First-principles data

| compound | space group | method | calculated minimum direct band gap [eV] |
|---|---|---|---|
| H₆NaTcZr | F4̄3m | r2SCAN | 2.56 |